DFT results

Calculations on cubic CaLaPdGa intermetallic (space group F-43m, No. 216) with r2SCAN yield a minimum calcium–gallium bond distance d_min of 3.17 Å, a minimum calcium–palladium bond distance d_min of 3.17 Å and a minimum lanthanum–palladium bond distance d_min of 3.17 Å.

With r2SCAN+rVV10, we obtain for monoclinic tantalum palladium selenide (TaPd2Se3) (space group P2_1/m, No. 11) a minimum palladium–selenium bond distance d_min of 2.46 Å and a minimum tantalum–selenium bond distance d_min of 2.54 Å.

With r2SCAN, we obtain for hexagonal Sc6CoSn2 intermetallic (space group P-62m, No. 189) a minimum scandium–cobalt bond distance d_min of 2.60 Å and a minimum scandium–tin bond distance d_min of 3.05 Å.

With r2SCAN+U, we obtain for tetragonal LiFe(SeO3)2 (space group I-42d, No. 122) a minimum selenium–oxygen bond distance d_min of 1.69 Å, a minimum iron–oxygen bond distance d_min of 1.99 Å and a minimum lithium–oxygen bond distance d_min of 1.99 Å.